Computed values

Calculations on MnCaS₂O₈ (C2/m) (using the CaCoS₂O₈ cell parameters) with GGA-PBEsol (remark: without LO-TO splitting) yield a highest-frequency Γ mode without LO–TO splitting of 1222 cm⁻¹.

With GGA-PBEsol, we obtain for Lu₂CdSiO₆ (R-3) (remark: doubtful) a directionally averaged hole effective mass (harmonic mean) of 1.969 m0.

With GGA-PBEsol, we obtain for CaAg2SeTe (P3m1) a formation energy from the elements of -0.7 eV atom⁻¹.

Calculations on SnMnTl₂S₄ (I-42m) with MACE-MPA-0 (machine-learned potential) yield a volume of 27 Å3/atom.